Computed values

Compound & Space group & Case & Theory & Remark & net spin magnetic moment per cell [μB] & Maximum spin magnetic moment on a single atom [μB] \\
\hline
Sr$_{6}$AlGaN$_{6}$ & P$\bar{6}$, hexagonal & neutral N vacancy defect (next to 1 Ga), simulation box of 28 atoms & PBE & doubtful: the moment doesn't fit the electron count, so bands are partly filled on this k-mesh & 0.778 & 0.028 \\
Li2Sr2Mg2O5 & P-3m1 & neutral Sr vacancy, 33-atom cell & WC & - & 1.998 & 0.229 \\
W$_{2}$SSe$_{3}$ & P$\bar{3}$m1, trigonal & P atom occupying a S lattice site, x_P = 25% & PBE+D3(BJ) & doubtful & 0.178 & 0.069 \\
GeSi$_{2}$C$_{3}$ & P3m1, trigonal & neutral Ge vacancy defect, simulation box of 24 atoms & r²SCAN+D3(BJ) & doubtful: the moment doesn't fit the electron count, so bands are partly filled on this k-mesh & 0.875 & 0.239 \\
kesterite Ag2ZnGeS4 & I-4 & In substituting for Ge, 1 in 4 & LDA & doubtful & 0.340 & 0.021 \\
FePO$_{3}$ & R3m, rhombohedral & neutral Fe vacancy defect, simulation box of 40 atoms & PBEsol & - & 4 & 3.735 \\
In$_{3}$P$_{2}$As & P3m1, trigonal & neutral As vacancy defect, simulation box of 24 atoms & PBEsol & doubtful: the moment doesn't fit the electron count, so bands are partly filled on this k-mesh & 0.555 & 0.031 \\
Hf3SSe5 & P3m1 & neutral Se vacancy (site 4 of 5), 36-atom cell & r²SCAN+rVV10 & doubtful: the moment doesn't fit the electron count, so bands are partly filled on this k-mesh & 1.762 & 0.171 \\
SnO$_{2}$ & Cmmm, orthorhombic & neutral Sn vacancy defect (site 2 of 2), 24-atom supercell at -2.4% (110) epitaxial strain & LDA & - & 3.926 & 0.405 \\
Hf$_{2}$TiVO$_{8}$ & Pm, monoclinic & Nb atom occupying a Hf lattice site (site 2 of 2), 1 of 4 replaced & PBE & doubtful & 2.775 & 1.227 \\
SnTi$_{2}$O$_{6}$ & C2, monoclinic & neutral Li in an interstitial position, simulation box of 36 atoms & r²SCAN+D3(BJ)-ATM & - & 1 & 0.101 \\
Pb2ZrTiO6 & Pmm2 & Ta substituting for Zr, 1 in 4 & PBE0 & doubtful & 0.250 & 0.053 \\
WSiO4 & I-4m2 & Al substituting for W, 1 in 4 & r2SCAN & - & 1 & 0.304 \\
Ga$_{3}$Al$_{2}$P$_{4}$As & Imm2, orthorhombic & neutral Ga vacancy defect (next to 1 As and 3 P), simulation box of 30 atoms & rSCAN & doubtful: the moment doesn't fit the electron count, so bands are partly filled on this k-mesh & 1.224 & 0.194 \\
HfZrO$_{3}$Te & - & neutral Zr vacancy defect in a sheet, simulation box of 24 atoms & PBEsol & doubtful & 0.444 & 0.063 \\
MnSe & R$\bar{3}$m, rhombohedral & Bi atom occupying a Se lattice site, 1 of 14 replaced & PBE & doubtful: the moment doesn't fit the electron count, so bands are partly filled on this k-mesh & 0.557 & 4.310 \\